bare θ-TaN(0001), ending in Ta, surface Ta atom (bonded to 3 N, and to O of the adsorbate; level with the adsorbate-free surface's top heavy atom; one of 2 alike) beside reacted HCOOH (split into CH2O (on Ta) and O (on Ta)), coverage = 1.12/nm2 by RPBE ΔSCF on r²SCAN+rVV10 geometries (remark: its lab check passed, but had no case like this; the surface is metastable, as it has a lower form; its calibration, in a metal, may not carry over; other products may be lower) => Ta 4f7/2 BE (vs. E_F, one-point calibration to experiment) 22.92 eV
bare Ta(110), surface Ta atom (bonded to H and 10 Ta; level with the adsorbate-free surface's top heavy atom; one of 4 alike) beside reacted SiH4 (split into SiH (on Ta) and 3 × H (on Ta)), coverage 0.81 per nm² by r²SCAN ΔSCF on r²SCAN+rVV10 geometries (remark: its lab check passed, but had no case like this; other products may be lower) => Ta 4f7/2 BE (vs. E_F, one-point calibration to experiment) 21.89 eV, ΔBE(Ta 4f7/2) vs. the substrate peak 0.32 eV, ΔBE_initial(Ta 4f7/2) vs. substrate peak 0.41 eV, relaxation contribution to the Ta 4f7/2 chemical shift with respect to the substrate peak -0.09 eV